an interstitial O2 molecule in amorphous In-Ga-Zn oxide (In:Ga:Zn = 1:2:1), at a site beside a void where it rests at charge 0 as a triplet O2 molecule, with O bonded to In at 2.59 Å, and O bonded to In at 2.45 Å by r2SCAN (remark: a learned potential made the glass; not checked against measurements, and a related check on crystals missed; one site in one model; includes a lasting rearrangement of the glass) => E_CBM - E(0/-1) 1.11 eV, E_CBM - E(-1/-2) 0.23 eV